crystal	space group	case	method	ionization potential (IP) [eV]
Ga₅PAs₄(112̄0) surface	R3m	slab thickness = 4.0 Å	optB88-vdW	5.40
SnGeSe4	-	sheet	DFT (r2SCAN)	6.01
Ga₂InN₃(100) surface	Cmc2₁	slab thickness = 9.9 Å	revPBE+D3(BJ)	5.99
AlNO₄(100) surface	P2₁	slab thickness = 11.6 Å	PBE+D3	7.59